{"compound": "InGaZnO4 (amorphous, low density, 5.24 g/cm³)", "system": "O atom (bonded to 2 In and 2 Zn; 3.58 Å from the defect) at an O vacancy holding two H (charge +2; as one H on metal and a hydroxyl; the missing O was bonded to 1 In, 1 Ga and 1 Zn; nearest metals Ga at 1.6 Å, Zn at 2.0 Å, Zn at 3.0 Å, In at 3.0 Å and In at 3.6 Å)", "method": "LAK on r2SCAN geometries", "remark": "such values missed their lab check; a learned potential made the glass; the sign means little, as η is near 1", "¹⁷O QCC (C_Q) [MHz]": 2.64}